Computed values

Compound & Symmetry & System & Method & Work function [eV] \\
\hline
YbSn3 & - & (111) film, about 11 Å thick & r2SCAN meta-GGA & 3.85 \\
Ti3Cr2N5 & Immm & (001) surface, 7.3 Å film & MS-PBEl & 3.18 \\
(110) TaNbVW surface & #216 & film 9.0 angstroms in thickness & DFT (PBEsol) & 4.72 \\
(110) Rh3Cu7 surface & #12 & film 10.5 angstroms in thickness & r2SCAN meta-GGA & 4.72 \\
(101) Ti2VIr3 surface & #123 & film 11.0 angstroms in thickness & BEEF-vdW & 4.02 \\
(010) Sc6PAs5 surface & #12 & film 17.1 angstroms in thickness & HISS & 4.43 \\
(010) U2SbAsSe2 surface & #11 & film 6.0 angstroms in thickness & r2SCAN meta-GGA & 4.32 \\
RhCo & - & film with its surfaces parallel to the (110) planes, thickness ≈ 9 Å, indexed as {100} in the underlying cubic cell, Al substituted for the outermost Co & DFT (PBEsol) & 5.02 \\
Nb4ZnSi & P4/mcc & (101) surface, 3.9 Å film & DFT (PBEsol) & 4.20 \\
Sr3AgIn & - & film with its surfaces parallel to the (001) planes, ~11 Å slab cut parallel to {110} of the tetragonal parent structure, with Sn occupying the outermost In sites & DFT (PBEsol) & 2.97 \\
ScHfAg & Pnma & (001) surface, 12.0 Å film & r2SCAN+SOC & 3.78 \\
(101) Ti2Ge surface & #140 & film 15.6 angstroms in thickness & DFT-LDA & 3.72 \\
(0001) BaPb3 surface & #166 & film 22.9 angstroms in thickness & r2SCAN meta-GGA & 3.02 \\
(111) Ba2Sr6Au surface & #225 & film 14.1 angstroms in thickness & DFT (PBEsol) & 2.60 \\
RuPtNiAl3 & P4mm & (110) surface, 8.6 Å film & HSE06 hybrid DFT & 4.91 \\
(101) Ta5W4Al surface & #123 & film 9.6 angstroms in thickness & HSE06 hybrid DFT & 3.91 \\